Simulation summary

crystal & space group & system & functional & remark & result \\
\hline
monoclinic HfO$_{2}$ & - & point defect $\mathrm{Nb_{Hf}}$, charge 0, spin 1/2, about C1 symmetry, nucleus: Hf with 7 O at 2.05 to 2.24 Å, 3.4 Å from the atom with the most spin & DD-PBE0 on HSE06 geometries & - & Voronoi spin population of the atom 0.006 electrons \\
4H-SiC & - & defect pair of an interstitial H atom and Si-site vanadium, 4H polytype, charge -2, spin 1, on the quasi-cubic site of Si, about Cs symmetry, nucleus: Si with 4 C at 1.84 to 1.96 Å and 1 H at 1.86 Å, 2.97 Å from the atom with the most spin & DFT-HSE06 & - & Voronoi spin population of the atom 0.008 electrons; integrated s spin density inside the atomic PAW sphere 0.003 electrons; N$_{p}$↑ − N$_{p}$↓ in the atom's PAW sphere 0.003 electrons \\
monoclinic ZrO2 & P21/c & Cl on O's site next to F on O's site, charge -1, spin 1/2, on the O site with 3 Zr at a mean 2.09 Å and the O site with 3 Zr at a mean 2.09 Å, about C1 symmetry, nucleus: Zr with 7 O at 2.06 to 2.29 Å, 3.26 Å from the atom with the most spin & PBEsol on HSE06 geometries & this charge is never the stable one & Voronoi spin population of the atom 0.085 electrons \\
Si & - & $\mathrm{Cu_{i}}$–$\mathrm{Ge_{Si}}$ center, charge 0, spin 1/2, about C2v symmetry, nucleus: Si with 4 Si at 2.36 to 2.39 Å and 1 Cu at 2.71 Å, 2.71 Å from the atom with the most spin & DD-PBE0 on HSE06 geometries & probably depends on the cell's size & Voronoi spin population of the atom 0.012 electrons \\